Simulation summary

[r²SCAN+SOC] Ba3Sr3Ca8 in P-1, neutral Sr-on-Ca antisite (next to 4 Ba, 6 Ca and 2 Sr), 28-atom cell: DOS near EF (about ±0.4 eV) = 1.266 states/eV per atom
[r2SCAN meta-GGA] YTiCu6 in Pmm2: DOS near EF (about ±0.4 eV) = 0.552 states/eV per atom
[r2SCAN meta-GGA] MnPt5P in P4/mmm, neutral Mn vacancy, 28-atom simulation cell: DOS near EF (about ±0.4 eV) = 0.535 states/eV per atom, spin polarization around the Fermi energy = 15.55 %, net spin magnetization integrated over the cell = 13.83 Bohr magnetons, maximum atom-resolved spin moment = 4.269 Bohr magnetons
[SG4] L11 PtCu in R-3m, Au-on-Pt substitution, 1/16 substitution: DOS near EF (about ±0.4 eV) = 0.499 states/eV per atom
[AM05] Pt7Cu in Fm-3m, Re substituting for Cu, 1 in 4 (remark: doubtful): DOS near EF (about ±0.4 eV) = 1.177 states/eV per atom
[HSE12] LaRh2Cu4 in I4/mmm, neutral antisite Rh on the Cu sublattice, 28-atom simulation cell (remark: doubtful: the cells may be in different spin or electronic states, so their differences needn't come from the stated change): DOS near EF (about ±0.4 eV) = 0.405 states/eV per atom
[HSE06 hybrid DFT] cubic perovskite SrFeO3 in Pm-3m: DOS near EF (about ±0.4 eV) = 0.091 states/eV per atom, spin polarization around the Fermi energy = 98.63 %, maximum atom-resolved spin moment = 3.636 Bohr magnetons; vs expt.: ordered moment 2.7 μB (cubic perovskite, for Fe, spiral order, near-stoichiometric oxygen)
[r2SCAN meta-GGA] Ta3Nb2TiC6 in P-1, Si-on-C substitution (next to 2 Nb, 3 Ta and 1 Ti), 1/12 substitution: DOS near EF (about ±0.4 eV) = 0.323 states/eV per atom
[vdW-DF] LiRhF6 in R-3, Ir substituting for Rh, 1 in 4: DOS near EF (about ±0.4 eV) = 0.514 states/eV per atom, spin polarization around the Fermi energy = -82.68 %, net spin magnetization integrated over the cell = 8 Bohr magnetons, maximum atom-resolved spin moment = 1.299 Bohr magnetons
[r²SCAN+SOC] Mg4AuCu in I422: DOS near EF (about ±0.4 eV) = 0.333 states/eV per atom
[DFT (PBEsol)] RuIr3O8 in R-3: DOS near EF (about ±0.4 eV) = 0.600 states/eV per atom
[HSE06 hybrid DFT] Ti4IrRh in P4/mmm: DOS near EF (about ±0.4 eV) = 0.344 states/eV per atom
[DFT (PBEsol)] LaPt4Ni in P-31m, Ga-on-Pt substitution (6-fold site), 1/24 substitution: DOS near EF (about ±0.4 eV) = 0.753 states/eV per atom
[DFT (PBEsol)] Zr2Ti5N7 in R-3m, Pb-on-Ti substitution (site 3 of 3), 6.67% Pb substitution: DOS near EF (about ±0.4 eV) = 0.406 states/eV per atom
[r²SCAN+SOC] Mo2Ru4CuAl in R-3m, neutral Ru vacancy (8-fold site), 32-atom cell: DOS near EF (about ±0.4 eV) = 0.379 states/eV per atom
[HSE06 hybrid DFT] β-WP2, C-on-P substitution (5-fold site), 4.17% C substitution: DOS near EF (about ±0.4 eV) = 0.147 states/eV per atom
[r2SCAN meta-GGA] Zr2Cu2Zn in P4/mbm, neutral Zn vacancy, 30-atom simulation cell: DOS near EF (about ±0.4 eV) = 0.878 states/eV per atom
[r2SCAN meta-GGA] Pd8AuSn2 in P-1: DOS near EF (about ±0.4 eV) = 0.435 states/eV per atom
[HSE06 hybrid DFT] Ir6Zn5Ge in Cmmm, neutral Zn vacancy (site 3 of 3), 36-atom simulation cell: DOS near EF (about ±0.4 eV) = 0.328 states/eV per atom
[DFT (PBEsol)] Ti2VAu in P4/mmm, Pt-on-Au substitution, 1/8 substitution: DOS near EF (about ±0.4 eV) = 1.130 states/eV per atom
[HSE06 hybrid DFT] CoSi4 in I4/mmm, Pd-on-Co substitution, 1/5 substitution: DOS near EF (about ±0.4 eV) = 0.197 states/eV per atom
[HSE06 hybrid DFT] Y3PbC in Pm-3m, Sb-on-Pb substitution, 1/8 substitution: DOS near EF (about ±0.4 eV) = 0.398 states/eV per atom
[r2SCAN meta-GGA] TiWAl6 in C2/m, neutral antisite Ti on the Al sublattice (next to 8 Al, 1 Ti and 3 W), 24-atom simulation cell: DOS near EF (about ±0.4 eV) = 0.385 states/eV per atom
[HISS] ZrTaSn2Se8 in P2/m, neutral Zr interstitial, 36-atom cell: DOS near EF (about ±0.4 eV) = 0.257 states/eV per atom
[r2SCAN meta-GGA] HfZr3V3N7 in R3m, Sn substituting for V (site 1 of 3), 16.7% Sn: DOS near EF (about ±0.4 eV) = 0.444 states/eV per atom
[SOGGA] La2Pd2ZnSn in Pmc21: DOS near EF (about ±0.4 eV) = 0.653 states/eV per atom
[r²SCAN+SOC] TaPd9Ga2 in P4/mmm, neutral antisite Ga on the Ta sublattice, 48-atom simulation cell: DOS near EF (about ±0.4 eV) = 0.457 states/eV per atom
[HSE03] Pd3Se4 in R-3m, neutral Se-on-Pd antisite (next to 6 Se), 28-atom cell: DOS near EF (about ±0.4 eV) = 0.363 states/eV per atom
[r2SCAN meta-GGA] PtAg3 in Pm-3m, Cu-on-Pt substitution, 1/8 substitution: DOS near EF (about ±0.4 eV) = 0.260 states/eV per atom
[rVV10] TiSn2PtS8 in P2/m: DOS near EF (about ±0.4 eV) = 0.230 states/eV per atom
[DFT (PBEsol)] La6Sb3As2Te in C2/m, neutral As vacancy, 36-atom simulation cell: DOS near EF (about ±0.4 eV) = 0.394 states/eV per atom
[DFT (PBEsol)] IrIn3 in Cmcm, Sn-on-In substitution (3-fold site), 1/18 substitution: DOS near EF (about ±0.4 eV) = 0.391 states/eV per atom